Calculated properties

ωB97M-V/SMD//B3LYP-D4 gives the second intermediate in the aqueous cleavage of the Mo-N bond of MoO2(OH)-NHMoO2OH (a cluster model of the oxidised surface of a nitride of Mo) by H2O2 (keeping its O-O bond) (3 further explicit waters, etchant at 1 mol/L, a path on which the metal first binds the new group; at this point: with the bond whole and a new group other than water on the metal) a Wiberg bond order (WBO) of the molybdenum–nitrogen bond to the leaving group of 0.42, a partial charge on the central Mo from IAO population analysis of 1.82 e and an intrinsic atomic orbital (IAO) charge of the departing nitrogen of -0.94 e.